At the GFN1-xTB (tight binding) level, CV$_{2}$ (P$\bar{3}$m1) (under uniaxial strain of +2.4% in the [0001] direction) shows an elastic strain energy of 5.086 meV atom⁻¹ and a uniaxial stress (+ tensile, − compressive) of 4.013 GPa.
At the DFT (PBEsol) level, Be$_{2}$Cd$_{3}$Se$_{4}$Te (R3m) (under uniaxial strain of +1% in the [0001] direction) shows an elastic strain energy of 0.675 meV atom⁻¹ and a uniaxial stress (+ tensile, − compressive) of 0.881 GPa.
According to SG4, ordered Si$_{0.5}$Sn$_{0.5}$ (P4$_{1}$22) (sheared by +1.8% between the [100] and [001] axes) has an elastic strain energy of 0.959 meV atom⁻¹ and a τ$_{shear}$ of 0.632 GPa.
At the PET-OMat-S (machine-learned potential) level, CrAu3 (Pm-3m) (+2% biaxial strain in the (001) plane) shows an elastic strain energy of 2.510 meV atom⁻¹ and a ⟨σ$_{∥}$⟩ (tension positive) of 1.142 GPa.
According to DFT (PBEsol), rokühnite (H$_{4}$FeO$_{2}$Cl$_{2}$) (under uniaxial strain of +3% in the [001] direction) (remark: doubtful) has an elastic strain energy of 0.891 meV atom⁻¹.
At the DFT (r2SCAN) level, BaAg2GeSSe3 (Cm) (-2.25% uniaxial strain along [100]) shows an elastic strain energy of 1.299 meV atom⁻¹ and a uniaxial stress (+ tensile, − compressive) of -0.684 GPa.
According to MACE-MPA-0+D3(BJ) (machine-learned potential), C$_{8}$H$_{14}$O$_{4}$ (P1) ((010)-plane biaxial strain: -1%) (remark: doubtful: it relaxed to a cell whose proportions differ from the given one's by over 8%) has an elastic strain energy of 0.144 meV atom⁻¹ and a ⟨σ$_{∥}$⟩ (tension positive) of -0.241 GPa.
According to DFT (r2SCAN), chalcopyrite-type ZnGeP$_{2}$ (uniaxially strained by +3% along [110], zero transverse strain) has an elastic strain energy of 8.649 meV atom⁻¹ and a uniaxial stress (+ tensile, − compressive) of 4.579 GPa.
According to DFT (r2SCAN), Sn$_{2}$Rh (I4/mcm) ((001)-plane biaxial strain: +1%) (remark: doubtful) has an elastic strain energy of 2.637 meV atom⁻¹.
According to DFT (PBEsol), Al$_{3}$In$_{4}$Sb$_{7}$ (R3m) ((0001)-plane biaxial strain: +3%) has an elastic strain energy of 16.68 meV atom⁻¹ and a ⟨σ$_{∥}$⟩ (tension positive) of 2.640 GPa.
According to MACE-MPA-0 (machine-learned potential), ZrHfB (P2/m) ((001)-plane biaxial strain: +1.6%) has an elastic strain energy of 7.685 meV atom⁻¹ and a ⟨σ$_{∥}$⟩ (tension positive) of 4.590 GPa.
At the PET-OMat-S+D3(BJ) (machine-learned potential) level, ordered In$_{0.8}$Al$_{0.2}$N (Cm) ((001)-plane biaxial strain: -0.5%) shows an elastic strain energy of 0.463 meV atom⁻¹ and a ⟨σ$_{∥}$⟩ (tension positive) of -1.022 GPa.